DFT-r2SCAN predicts that rhombohedral Mo5Ta2 [R-3m, rhombohedral] has a lattice parameter a of 4.503 Å and a length of lattice vector c of 19.39 Å.
SevenNet-l3i5 (machine-learned potential) predicts that Ba2Mg6Ge3 [P-62m] has a Voigt–Reuss–Hill shear modulus of 17.65 GPa, a polycrystalline Young's modulus (Hill) of 45.60 GPa, an elastic constant C11 of 61.21 GPa, an elastic constant C12 of 24.29 GPa, an elastic constant C13 of 22.48 GPa and an elastic constant C33 of 67.58 GPa.
DFT-HSE06 predicts that orthorhombic PbMg2Se2Te [Cmc21, orthorhombic] (remark: doubtful: it includes the strain energy of another functional's geometry) has a ΔHf of -1.00 eV/atom.
DFT-HSE06 predicts that a neutral In vacancy in La3InO3 [C2/m] (28-atom cell, from the pure elements) (remark: doubtful: it includes the strain energy of another functional's geometry) has a defect formation energy of 1.89 eV.
DFT-HSE06 gives rhombohedral SnBaO3 [R-3, rhombohedral] a lattice parameter a of 5.677 Å, a length of lattice vector c of 17.32 Å, a D_calc of 6.267 g cm⁻³, a ⟨dNN⟩ of 2.168 Å and a shortest interatomic contact of 2.075 Å. Experiment gives SnBaO3 (cubic perovskite, Pm-3m) a density of 7.23 g/cm³ (calculated from measured lattice constant).
vdW-DF-cx gives a Ge substitutional on Si (Ge_Si) (next to 6 Fe, 1 Mn and 6 Si) in rhombohedral Fe3MnSi4 [R3, rhombohedral] (1-in-16 replacement) (remark: doubtful: it includes the strain energy of another functional's geometry) a ΔE_sub of 0.99 eV.
PBE0 gives a neutral O vacancy (V_O) (next to 2 Ti) in tetragonal TiZrPb2O6 [P4mm, tetragonal] (30-atom host supercell) (remark: doubtful) a calculated width of the largest electronic gap close to EF of 1.904 eV.
DFT-PBEsol gives the (10-10) hexagonal GaRuMg2 surface [P63/mmc, hexagonal] (d_slab = 3.7 Å) a work function φ of 3.37 eV.